{"compound": "isolated GaN(10-10) slab of 6 cation planes built from the P6_3mc wurtzite phase", "system": "2×1 cell, with 2 H2O taken up on each face per 33 Å² cell", "method": "r²SCAN on r²SCAN+rVV10 geometries", "remark": "not checked against measurements; sensitive to the arrangement of H", "magnitude of the difference between its faces' vacuum levels [eV]": 0.00}